Computed values

The reaction O-Mn(C5H5)* + H2S → O-Mn(SH)* + CpH (co-reactant's ligand exchange; following O-H* + MnCp2 → O-Mn(C5H5)* + CpH; the grafted Mn is bonded to one O and one OH of the surface) on OH-terminated α-cristobalite SiO$_2$(101), 4.9 single SiOH/nm² (1.63 nm² supercell) was studied in HSE06-D3(BJ)//r²SCAN+rVV10 (remark: not checked against measurements; the reference surface isn't in its lowest form; the reference surface relaxed to a lower form), where its pre-reaction adsorption energy, negative when bound equals -0.51 eV, its reaction energy after desorption of the gaseous product, relative to the separated reactants equals -0.16 eV, its reaction energy excluding product desorption (separated reactants to adsorbed products) equals -0.94 eV and its ΔE$_{des}$ of the gaseous product equals 0.77 eV.